formula	space group	case	theory	remark	result
LaZnNiGe2	I-4m2	(100) surface, 8.3 Å film	vdW-DF2	-	density of states within about 0.2 eV of the Fermi energy 0.594 states/eV per atom
Sr<sub>2</sub>ZrSnO<sub>6</sub> (strontium zirconium tin oxide)	No. 14	-	SevenNet-l3i5+D3(BJ) (machine-learned potential)	-	shear modulus (VRH average) 79.72 GPa; polycrystalline Young's modulus (Hill) 204.1 GPa; Hill-averaged Poisson ratio 0.280; speed of sound (longitudinal, polycrystalline) 6.713 km/s; shear sound speed (polycrystalline) 3.711 km/s; elastic Debye temperature θ<sub>D</sub> 513.2 K
wurtz-stannite CdCu<sub>2</sub>SiSe<sub>4</sub>	-	C<sub>Se</sub> defect (site 2 of 3), 1 out of 16	GAM	-	highest spin moment of any atom 0.007 μ_B
NaTlO<sub>2</sub> (sodium thallium oxide)	No. 141	(101) surface, thickness t = 12.8 Å	GGA-PBEsol	-	ionisation energy 4.78 eV
MgZn<sub>6</sub>O<sub>7</sub> (magnesium zinc oxide)	No. 44	neutral V<sub>Zn</sub> defect (site 2 of 3), 28-site supercell	GGA-PBEsol	doubtful: the moment doesn't fit the electron count, so bands are partly filled on this k-mesh	cell spin magnetic moment 1.756 μ_B; highest spin moment of any atom 0.302 μ_B
Rb2PdSe2	Immm	-	GGA-PBEsol	-	incompressibility 30 GPa
Sc<sub>2</sub>Mn<sub>2</sub>Ga<sub>2</sub>C (scandium manganese gallium carbide)	No. 12	-	GGA-PBEsol	-	density of states within about 0.2 eV of the Fermi energy 0.597 states/eV per atom
Fe-Co compound FeCo<sub>2</sub>	No. 164	-	r²SCAN	-	V/N 11.3 Å³ per atom
MoSSe	P3m1	Re substituting for Mo (next to 3 S and 3 Se), 1 in 12	TASK	-	cell spin magnetic moment 0.972 μ_B; highest spin moment of any atom 0.430 μ_B
ScGeTaO<sub>6</sub> (100)	No. 102	thickness t = 9.3 Å	HSE	-	ionisation energy 8.89 eV
Ta-Ni-Pd-Au compound Ta<sub>2</sub>NiPd<sub>3</sub>Au<sub>2</sub>	No. 21	-	SevenNet-0 (machine-learned potential)	-	formation enthalpy -0.32 eV atom⁻¹
TaV<sub>2</sub>SnS<sub>8</sub> (tantalum vanadium tin sulfide)	No. 10	-	rev-vdW-DF2	-	V/N 19.5 Å³ per atom
CsPbInBr<sub>6</sub> (cesium lead indium bromide)	No. 149	-	SevenNet-l3i5 (machine-learned potential)	-	V/N 44.8 Å³ per atom
La<sub>2</sub>Si<sub>2</sub>O<sub>7</sub>	No. 12	N<sub>O</sub> defect (site 1 of 3), 1 out of 21	HSE	doubtful	calculated largest spacing between adjacent energy levels near the Fermi level 2.851 eV
CaPb<sub>2</sub>Te<sub>3</sub> (calcium lead telluride)	No. 164	(11-20) surface, thickness t = 11.3 Å	PET-MAD-S 1.6 (machine-learned potential)	-	surface energy per unit area 0.49 J/m²
La<sub>2</sub>Hf<sub>3</sub>O<sub>9</sub> (lanthanum hafnium oxide)	No. 197	Sc<sub>Hf</sub> defect, 1 out of 6	vdW-DF-cx	-	cell spin magnetic moment 0.997 μ_B; highest spin moment of any atom 0.246 μ_B
Pd-Cu compound Pd<sub>3</sub>Cu<sub>7</sub>	No. 12	(100) surface, thickness t = 6.4 Å	HISS	doubtful: it includes the strain energy of another functional's geometry	surface energy per unit area 1.52 J/m²
MoFeO4Cl	P4/nmm, no. 129	2D sheet, layer number N = 1	rev-vdW-DF2	not the ground state	cleavage energy E<sub>cl</sub> 0.37 J/m²
FeSb2O6	P42/mnm	(100) surface, 9.4 Å film	GGA-PBEsol	-	E<sub>vac</sub> − E<sub>F</sub> 5.92 eV
Au<sub>4</sub>Si (gold silicide)	No. 20	-	r²SCAN	-	density of states within about 0.2 eV of the Fermi energy 0.101 states/eV per atom
Sc-Cu-Sn compound Sc<sub>3</sub>Cu<sub>4</sub>Sn<sub>2</sub>	No. 157	Pt<sub>Cu</sub> defect (9-fold site), 1 out of 12	WC	-	density of states within about 0.4 eV of the Fermi energy 0.603 states/eV per atom
Hf-Ti-Ga compound HfTi<sub>5</sub>Ga<sub>6</sub>	No. 71	(001) surface, thickness t = 11.9 Å	SevenNet-0 (machine-learned potential)	-	surface energy per unit area 1.61 J/m²
Zr<sub>2</sub>GaN (zirconium gallium nitride)	No. 194	Nb<sub>Zr</sub> defect, 1 out of 16	PET-OMat-S (machine-learned potential)	-	substitution energy 0.90 eV
Ca-Mg-Cu compound CaMgCu	No. 14	In<sub>Mg</sub> defect, 1 out of 8	r2SCAN+SOC	-	density of states within about 0.4 eV of the Fermi energy 0.523 states/eV per atom